formula, symmetry, case, method, remark, result
solid Cr(C11H14)(CO)3 (C11H14 has SMILES CC1Cc2ccccc2C1C), -, "crystal of discrete molecules, P212121, 4 f.u. per primitive cell", r²SCAN-D4//rev-vdW-DF2, "the same calculation in rev-vdW-DF2 missed its lab check on differences between like compounds; melting and decomposition are ignored; this method overstates metal-organics' vapor pressures, on average over tenfold", log10 vapour pressure (Pa) at 25 °C -1.0; log10 vapour pressure (Pa) at 50 °C 0.4; log10 vapour pressure (Pa) at 100 °C 2.6; log10 vapour pressure (Pa) at 150 °C 4.2; sublimation point at 1 Torr 362 K
MgO, Fm-3m, "titanium–scandium defect pair (Ti(Mg)–Sc(Mg)), charge +1, spin 1, about C2v symmetry, nucleus: O with 5 Mg at 2.08 to 2.12 Å and 1 Ti at 2.16 Å, 2.16 Å from the atom with the most spin, mean of 2 alike", r²SCAN on HSE06 geometries, -, Voronoi atomic spin population ρ 0.036 electrons
gaseous ZnH(OtBu), -, name: (tert-butoxo)hydridozinc, G0W0@ωB97X-D3(BJ)//ωB97X-D3(BJ), not checked against measurements, "binding energy of the occupied level numbered 14 from the HOMO, degenerate sets counted once 17.5 eV; binding energy of the occupied level numbered 15 from the HOMO, degenerate sets counted once 18.6 eV; binding energy of the occupied level numbered 16 from the HOMO, degenerate sets counted once 22.4 eV; binding energy of the occupied level numbered 17 from the HOMO, degenerate sets counted once 24.6 eV; binding energy of the occupied level numbered 18 from the HOMO, degenerate sets counted once 29.6 eV"
"TaCl* → Ta* + Cl* on Al3Ta(110), Al termination, I precoverage 2.9 nm⁻²", -, slab area 1.4 × 10⁻¹⁴ cm² per cell, r²SCAN+rVV10//rev-vdW-DF2, the same calculation in rev-vdW-DF2 missed its lab check on clean surfaces' barriers; an adsorbed state may be short-lived, transition-state energy relative to the adsorbed reactant 0.43 eV; activation barrier for the back reaction starting from separately adsorbed products 0.24 eV
P on Si's site with added H near the interface of SiO2 on Si(001), -, 2.7 Å into the Si from interface 1, DFT-r2SCAN, one site in one model; includes a wider rearrangement of the stack; not checked against measurements, "binding energy referenced to interstitial hydrogen 7.1 Å inside the silicon (positive when bound, Fermi level at the silicon valence band edge) 1.40 eV; binding energy E_b vs. H_i located 7.1 Å into the Si (E_F at mid-gap of Si, positive = bound) 2.13 eV; energy cost of moving the bound H to an interstitial site 7.1 Å into the Si when the Fermi level lies at the Si conduction band minimum (CBM) 2.14 eV"
"free-standing TiO2(100) thin film (rutile, P42/mnm, 6 cation layers)", -, "2×2 lateral cell, per face 1 × 3 O taken out and 1 × 2 N put in their place, per 54 Å² cell", one-shot HSE06 on r²SCAN+rVV10 orbitals and geometries, not checked against measurements; these methods wrongly put other TiO2 phases below rutile, "ΔE vs. bulk rutile (P42/mnm) and free NH3, H2O, 0 K 573.7 meV per cation"
WO(C2H5)F3 + Zn(C2H5)2 → WO(C2H5)2F2 + Zn(C2H5)F (gas-phase ligand exchange), -, -, ωB97X-D3(BJ), -, entropy change of the reaction at 298 K and 1 bar -16.9 J/(mol K); ΔZPE of reaction 1.4 kJ mol⁻¹
SnCl2I2 + HI → SnClI3 + HCl (gas-phase protonolysis), -, -, PW6B95-D3(BJ)//ωB97X-D3(BJ), the same calculation in ωB97M-V missed its lab check on activation energies, ΔH‡(298 K) relative to separated reactants on the singlet surface 63.8 kJ mol⁻¹
rutile SnO2, -, "molybdenum substitutional on tin, charge 0, spin 1, about C2h symmetry, nucleus: Sn with 6 O at 2.06 to 2.08 Å, 3.2 Å from the atom with the most spin, mean of 2 alike", DFT-HSE06, the isotropic part lacks core polarization, tin-119 hyperfine tensor eigenvalue with the smallest absolute value -375 MHz; intermediate-magnitude principal component of the tin-119 hyperfine interaction -375 MHz; largest-magnitude principal value of the ¹¹⁹Sn hyperfine tensor -389 MHz
Si2H6 adsorbate on Rh(111) with a preadsorbed Me-amd density of 2.5 nm⁻², -, "1.57 nm² cell, Me-amd: N,N'-dimethylacetamidinate", r²SCAN+rVV10//rev-vdW-DF2, the same calculation in rev-vdW-DF2 missed its lab check on clean surfaces; it may split as it lands; the slab's lower magnetic state isn't used, adsorption energy (negative values indicate binding) -0.28 eV
added Au atom in a-HfO2, -, "q = 0, average of the lowest-energy sites of the cells", HSE06 on r²SCAN geometries, not checked against measurements; a learned potential made the glass, dissolution energy with respect to a free Au atom 0.21 eV
CdSe, P63mc, "hexagonal wurtzite, tensile loading parallel to [10-10], cell otherwise free to deform", DFT-r2SCAN, -, transverse strain perpendicular to the loading direction and to [-12-10] at 22.5% tensile strain -5.3 %